DFT results

* diffusion of the Al self-interstitial along the (10-14) twin boundary in corundum Al2O3, charge +3: hybrid DFT (HSE06) (remark: the same calculation in r2SCAN missed its lab check; no finite-size charge correction; the two grains differ in potential) migration activation energy E_a,m parallel to [-12-10] 2.38 eV, migration activation energy E_a,m parallel to [-2021] 2.02 eV, lowest-direction migration energy relative to bulk 0.62 eV
* Ta4N3 (space group I4/mmm), V migration by the interstitial mechanism, vacancy-ordered rock-salt structure: DFT (r2SCAN) (remark: not checked against measurements; the ideal crystal is unstable in this method) barrier to long-range 3D migration 2.59 eV, solution energy at the highest saddle point, relative to bulk V 8.83 eV
* niobium trialuminide (NbAl3) (space group I4/mmm, tetragonal), Sn diffusion by exchange with a vacancy, substituting for Al, as a complex with a vacant Al site: PBEsol on r2SCAN geometries (remark: not checked against measurements; activation energies built on it missed their lab check) migration energy in the (001) plane 0.95 eV, upper bound on the migration barrier for three-dimensional diffusion 1.66 eV, E_saddle,max (solute hops) − E_min (solute–vacancy pair) 0.86 eV